r2SCAN+rVV10 with HSE06 band edges gives GaTe monolayer supported on Cu3Au(111) (remark: this method failed a lab check: a barrier's change between two contacts, against spectra) a φBn of 0.570 eV and a φBp of 1.55 eV. r2SCAN+rVV10 with HSE06 band edges gives Ti-terminated tetragonal perovskite-type PbTiO3(100) covered by Pt(111) a φBn of 1.52 eV. r2SCAN+rVV10 with HSE06 band edges gives SrMg(110) (Pm-3m) on a ZrCoBi(110) (F-43m) substrate (remark: this method failed a lab check: a barrier's change between two metals on one substrate) a φBn of 0.480 eV and a φBp of 0.816 eV. r2SCAN+rVV10 with HSE06 band edges predicts that Fm-3m TiN(100) on I4/mmm Ba2ZrO4(001) (remark: this method failed a lab check: a barrier's change between two metals on one substrate) has a φBn of 0.240 eV and a φBp of 4.37 eV. r2SCAN+rVV10 with HSE06 band edges predicts that Zr-terminated orthorhombic perovskite-type SrZrO3(101) covered by Ni(001) has a φBn of 2.27 eV. r2SCAN+rVV10 with HSE06 band edges predicts that Pm-3m ScPd3(110) on P63mc InN(11-20) (remark: this method failed a lab check: a barrier's change between two metals on one substrate) has a φBn of -0.738 eV and a φBp of 1.42 eV. r2SCAN+rVV10 with HSE06 band edges predicts that Pm-3m NbIr3(110) on Pa-3 MgTe2(110) (remark: this method failed a lab check: a barrier's change between two metals on one substrate) has a φBn of 0.941 eV and a φBp of 0.801 eV. r2SCAN+rVV10 with HSE06 band edges gives NdPt2(110) (Fd-3m) on a GeO2(10-10) (P3_121) substrate, coincidence cell 2 (remark: this method failed a lab check: a barrier's change between two metals on one substrate; 4f levels left out) a φBn of 1.26 eV and a φBp of 4.18 eV. r2SCAN+rVV10 with HSE06 band edges predicts that Pnma HfSi(210) on I4/mmm Ca4P2O(001) (remark: this method failed a lab check: a barrier's change between two metals on one substrate) has a φBn of 0.537 eV and a φBp of 1.50 eV. r2SCAN+rVV10 with HSE06 band edges gives V3Si(110) (Pm-3n) on a BaMgF4(010) (Cmc2_1) substrate (remark: this method failed a lab check: a barrier's change between two metals on one substrate) a φBn of 1.47 eV and a φBp of 7.99 eV. r2SCAN+rVV10 with HSE06 band edges predicts that TaSe3(001) (P2_1/m) on a Sc4C3(110) (I-43d) substrate (remark: this method failed a lab check: a barrier's change between two metals on one substrate) has a φBn of 0.795 eV and a φBp of 0.174 eV. r2SCAN+rVV10 with HSE06 band edges predicts that Au(111) (Fm-3m) on a RbNdS2(10-14) (R-3m) substrate (remark: this method failed a lab check: a barrier's change between two metals on one substrate; 4f levels left out) has a φBn of 1.44 eV and a φBp of 1.64 eV. r2SCAN+rVV10 with HSE06 band edges predicts that GeSe monolayer supported on In(101) (remark: this method failed a lab check: a barrier's change between two contacts, against spectra) has a φBn of 0.709 eV and a φBp of 1.16 eV. r2SCAN+rVV10 with HSE06 band edges predicts that Pt(110) (Fm-3m) on a Li3N(10-10) (P6/mmm) substrate (remark: this method failed a lab check: a barrier's change between two metals on one substrate) has a φBn of 0.520 eV and a φBp of 1.49 eV. r2SCAN+rVV10 with HSE06 band edges gives Pt(100) (Fm-3m) on a B6O(10-11) (R-3m) substrate, coincidence cell 2 (remark: this method failed a lab check: a barrier's change between two metals on one substrate) a φBn of 2.06 eV and a φBp of 0.749 eV. r2SCAN with HSE06 band edges gives an ErAs contact on Si(001) (remark: this method failed a lab check: a barrier's change between two nitrides or other such compounds on Si or Ge; 4f levels left out) a φBn of 0.237 eV and a φBp of 0.882 eV.